Computed values

At the WC level, the (11-20) face of w-BN (P6_3mc) (11.5 Å film) shows an electron affinity χ of 2.8 eV. Measurements on BN (cubic, F-43m) find an electron affinity of -0.3 eV.
According to DFT (PBEsol), the (10-10) surface of HgZnSe2 (P63mc) (10.8 Å film) has an electron affinity χ of 4.8 eV.